{"compound": "orthorhombic GaAlNb₂Zr₂", "space_group": "Cmcm, orthorhombic", "method": "HSE12s", "remark": "doubtful: the cell and its end members may not have kept one structure", "energy of mixing from ZrNbGa and ZrNbAl in the I4/mmm structure [meV/atom]": 1.620}